* BaIr2B2 in I4/mmm, Cl substituting for B, 1 in 10: SCAN density of states within about 0.4 eV of the Fermi level 0.268 states/eV per atom
* Sc<sub>4</sub>AsTe<sub>2</sub>Se<sub>2</sub> in C2/m: PET-OMAD-S (machine-learned potential) shear modulus (Hill average) 38.60 GPa, Young's modulus (Hill average) 94.23 GPa, highest zone-centre vibration of the computed cell 246.8 cm⁻¹, energy of mixing from Sc4AsSe4 and Sc4AsTe4 in the I4/m structure 18.34 meV/atom, Poisson's ratio (Hill average) 0.221, longitudinal speed of sound in a polycrystal 4.540 km/s
* BeZn<sub>3</sub>TeS<sub>3</sub> in R3m: GGA-PBEsol density 4.483 g/cm³, mean distance to the nearest neighbour 2.249 Å, lattice constant a 7.634 Å, lattice constant c 9.445 Å, mean distance from Te to its 4 nearest neighbours 2.496 Å, mean distance from S to its 4 nearest neighbours 2.303 Å
* V-Co-Al compound VCo<sub>4</sub>Al<sub>5</sub> in P4/mmm, (1 0 1) surface plane, t<sub>film</sub> = 8.3 Å: GGA-PBEsol density of states within about 0.2 eV of the Fermi level 0.753 states/eV per atom, spin polarisation near the Fermi level -21.96 %, largest spin moment on one atom 1.393 μB
* 1T-platinum ditelluride, Sn on the Te site, 8.33% Sn doping: r²SCAN lattice constant a 4.058 Å, lattice constant c 5.364 Å, mean distance from the doped site to its 3 nearest neighbours 2.720 Å, change in volume per atom -2.133 %
* Hf4C2AsTe in P-6m2, (11-20) surface, 8.6 Å film: HSE12s density of states within about 0.2 eV of the Fermi level 0.390 states/eV per atom
* Mg-Ga-Al compound MgGa<sub>2</sub>Al<sub>2</sub> in I4/mmm, (1 0 0) surface plane, t<sub>film</sub> = 10.3 Å: r²SCAN (remark: doubtful) density of states within about 0.2 eV of the Fermi level 0.352 states/eV per atom
* Fe-Pt-Ni compound Fe<sub>3</sub>Pt<sub>2</sub>Ni in C2/m: HSE12s calculated band gap 0.00 eV